First-principles data

tetragonal Fe3Pt4Ni [I4/mmm]; EAM (force field); C44: 87.64 GPa; highest phonon frequency at q = 0 for the cell used in the calculation: 236.9 cm⁻¹; polycrystalline Poisson's ratio ν (Hill average): 0.380; polycrystalline longitudinal elastic wave velocity v_l: 4.175 km/s; isotropic aggregate V_S: 1.835 km/s; θ_D from elastic constants: 263.8 K
tetragonal CsRbCd2Sb2 [P4mm]; HSE06; C44: 6.94 GPa; highest phonon frequency at q = 0 for the cell used in the calculation: 142.6 cm⁻¹; polycrystalline Poisson's ratio ν (Hill average): 0.257; polycrystalline longitudinal elastic wave velocity v_l: 2.475 km/s; isotropic aggregate V_S: 1.415 km/s; θ_D from elastic constants: 141.5 K
rhombohedral Ca2Co3Pb [R-3m]; MACE-MPA-0 (machine-learned potential); C44: 26.02 GPa; highest phonon frequency at q = 0 for the cell used in the calculation: 178.6 cm⁻¹; polycrystalline Poisson's ratio ν (Hill average): 0.309; polycrystalline longitudinal elastic wave velocity v_l: 3.940 km/s; isotropic aggregate V_S: 2.071 km/s; θ_D from elastic constants: 259.5 K
hexagonal FePtNi [P-6m2]; MACE-MPA-0 (machine-learned potential); C44: 55.94 GPa; highest phonon frequency at q = 0 for the cell used in the calculation: 238.3 cm⁻¹; polycrystalline Poisson's ratio ν (Hill average): 0.322; polycrystalline longitudinal elastic wave velocity v_l: 4.848 km/s; isotropic aggregate V_S: 2.485 km/s; θ_D from elastic constants: 351.5 K